Simulation summary

TiLi₄O₄ (space group Cmcm) was studied in PBE, where its lattice constant a equals 7.965 Å, its lattice constant b equals 7.448 Å and its lattice constant c equals 6.172 Å. Within LAK, a neutral magnesium antisite on the germanium site (MgGe) in MgGe₂Br₆ (space group P-3m1) (36-atom supercell) is found to have a calculated widest gap near the Fermi level of 2.987 eV and a calculated gap between filled and empty levels of 2.987 eV. A neutral P vacancy in LiFeP (space group P4/nmm) (24-atom cell) was studied in PBE, where its mean outward shift of the defect site's first shell of neighbours equals -0.130 Å and its largest shift of a host atom equals 0.130 Å. Within PBE, In₄K (space group I4/mmm) is found to have a formation energy of -0.14 eV per atom. Within CHGNet 0.3.0 (machine-learned potential), AlVLi₂O₄ (100) (space group Pmmn) (8.1 Å thin film) is found to have a surface energy of 0.40 J/m². The (11-20) surface of CrP (space group P63/mmc) (9.1 Å film) was studied in LDA (remark: doubtful), where its surface energy equals 2.29 J/m². SiGe3 (space group Imm2) was studied in PBE, where its highest zone-centre vibration of the computed cell equals 380.3 cm⁻¹ and its energy of mixing from Ge and Si in the P63/mmc structure equals 17.46 meV/atom. Within rVV10, a two-dimensional (2D) nanosheet of NiPS₄ (space group C2/m) (1 ML) is found to have a density of states within about 0.2 eV of the Fermi level of 0.362 states/eV per atom and a largest spin moment on one atom of 0.626 μB.